Calculated properties

HSE06 run on α-aluminum oxide, yttrium–carbon defect pair (Y_Al–C_O), charge -1, spin 1/2, about C1 symmetry, nucleus: O with 3 Al at 1.81 to 1.95 Å and 1 Y at 2.12 Å, 4.2 Å from the atom with the most spin finished: Np↑ − Np↓ in the atom's PAW sphere = 0.012 electrons
PW6B95-D3(BJ)//ωB97X-D3(BJ) run on product complex of the gas-phase ligand exchange WH2Cp2 + TiCl4 → WHCp2Cl + TiHCl3, calculated as a singlet (remark: not checked against measurements) finished: relative enthalpy at 298 K (vs. separated reactants) = 10.9 kJ mol⁻¹
HSE06 on r²SCAN geometries run on amorphous indium-zinc oxide (1:2 In:Zn), In atom (bonded to 6 O; 3.34 Å from the defect) at an O vacancy with two H 4.1 and 4.2 Å away (charge 0; as two H on metals; the missing O was bonded to 4 In; the metals nearest to the vacant site are In at 2.3 Å, In at 2.6 Å, In at 2.6 Å, In at 2.8 Å and Zn at 3.0 Å) (remark: such values missed their lab check, which had only other elements; a learned potential made the glass; the sign means little, as η is near 1) finished: nuclear quadrupole interaction constant C_Q(¹¹⁵In) = 211 MHz
ωB97M-V/C-PCM//B3LYP-D4 run on Si–Si bond oxidation by H₂O₂ in water (Si(OH)₃-Si(SiH₃)(GeH₃)₂ cluster model of SiGe), 1 M etchant, +3 explicit H2O, multi-step oxidation (remark: this method missed its lab check; the change with temperature is unreliable) finished: common logarithm of the transition-state theory (TST) rate per bond per second in 1 molar etchant at 80 °C = -3.7
r²SCAN on HSE06 geometries run on β-gallium(III) oxide, vacancy–indium defect pair (V_Ga–In_Ga), charge -2, spin 1/2, on the Ga site with 4 O at a mean 1.84 Å and the Ga site with 6 O at a mean 2.00 Å, about Cs symmetry, nucleus: Ga with 6 O at 1.91 to 2.11 Å, 1.97 Å from the atom with the most spin, mean of 2 alike (remark: the isotropic part lacks core polarization; in a test radical the isotropic part was over 25% off the all-electron value) finished: ⁶⁹Ga isotropic hyperfine coupling = -89.8 MHz, axial hyperfine coupling constant b of ⁶⁹Ga (with A∥ = a + 2b) = -0.78 MHz
PBEsol run on (101)-oriented alpha-cristobalite SiO₂ with 4.9 Q3 Si-OH surface sites per nm², band of the antisymmetric deformation of CH3 bonded to N (11 modes per cell) at the reacting site after the step Mg-O-H* + Hf(NMe2)4 → Mg-O-Hf(NMe2)3* + HNMe2 (earlier: MgCp2 binds at O-H and loses Cp as CpH, then H2O replaces the grafted group's Cp with OH, releasing CpH), cell area 1.6 nm² (remark: not checked against measurements; the product may have lower forms) finished: IIR per cell (E ⊥ surface) = 31 km/mol
r2SCAN run on MoN (Pnma), Na on Mo's site finished: Bader charge on Na = 0.81 e, Na site moment, m(Na) = 0 μ_B, relaxation volume ΔV_rel = 0.3 Å^3, shortest sodium-nitrogen distance = 2.20 Å, shortest sodium-molybdenum distance = 2.75 Å
HSE06 ΔSCF on r²SCAN geometries run on HfZrO₄ (HZO) (Pc, #7), yttrium–carbon defect pair (Y_Hf–C_O), polar orthorhombic phase, Hf and Zr in alternate (001) planes, charge +1, on the O site with 2 Zr at 2.04 to 2.16 Å and 1 Hf at 2.13 Å, atom: Zr with 6 O at 2.03 to 2.28 Å and 1 C at 2.12 Å, 2.1 Å from the defect (remark: such values missed their lab check, which had only other elements) finished: Zr 3d core-level shift relative to the perfect crystal = -1.07 eV